First-principles data

MgMn₂SSe₂ in Imm2 was studied in HSE06 (remark: not the ground state), where its theoretical band-gap energy equals 2.18 eV.

Ba₂Sc₃GaO₈ in P3 was studied in r²SCAN, where its volume per atom equals 17.9 Å³/atom.

trilead tetraoxide in Pbam (-1% biaxial strain in the (001) plane) was studied in r2SCAN+rVV10, where its electron band mass equals 0.55 m_0.

Sr₂PdLiAs₂ in Pmmn was studied in SCAN+rVV10, where its D(E) averaged from about 0.4 eV below to about 0.4 eV above EF equals 0.286 states/eV per atom.